DFT results

We ran r²SCAN on HSE06 geometries on N on O's site next to a vacancy of O in monoclinic ZrO2 (space group P21/c) (charge 0, spin 1/2, on the O site with 4 Zr at a mean 2.21 Å and the O site with 3 Zr at a mean 2.09 Å, about C1 symmetry, nucleus: Zr with 7 O at 2.06 to 2.28 Å, 3.39 Å from the atom with the most spin) (remark: hardly checked against measurements for such a metal; the orbital term is left out, and may be large; the isotropic part lacks core polarization; in a test radical the isotropic part was over 25% off the all-electron value) and found that its ⁹¹Zr dipolar hyperfine term T (A∥ = a_iso + 2T) is -0.42 MHz.